DFT results

Q: What does a collision-limit estimate on r2SCAN-D4//PBE0-D3(BJ) give for the gas-phase reaction InBr3(NMe3) → InBr3 + NMe3 (remark: not checked against measurements)?
A: The upper bound on log10(k∞/s⁻¹) at 200 °C is 3.7, the upper bound on log10(k∞/s⁻¹) at 300 °C is 6.3 and the upper bound on log10(k∞/s⁻¹) at 400 °C is 8.2.

Q: What does a collision-limit estimate on CCSD(T)//PBE0-D3(BJ) give for the gas-phase reaction ZnHEt → ZnEt + H (remark: not checked against measurements)?
A: The upper bound on log10(k∞/s⁻¹) at 200 °C is -20.2, the upper bound on log10(k∞/s⁻¹) at 300 °C is -13.8 and the upper bound on log10(k∞/s⁻¹) at 400 °C is -9.2.

Task: estimate the a collision-limit estimate on ωB97M-V//PBE0-D3(BJ) result for the gas-phase reaction LaCp2Cl → LaCp2 + Cl (remark: not checked against measurements).
Answer: upper bound on log10(k∞/s⁻¹) at 200 °C -43.9, upper bound on log10(k∞/s⁻¹) at 300 °C -33.5 and upper bound on log10(k∞/s⁻¹) at 400 °C -26.2

Q: What does a collision-limit estimate on ωB97M(2)//PBE0-D3(BJ) give for the gas-phase reaction [Li(OtBu)]2 → 2 Li(OtBu) (remark: not checked against measurements)?
A: The upper bound on log10(k∞/s⁻¹) at 200 °C is -8.9, the upper bound on log10(k∞/s⁻¹) at 300 °C is -4.2 and the upper bound on log10(k∞/s⁻¹) at 400 °C is -1.0.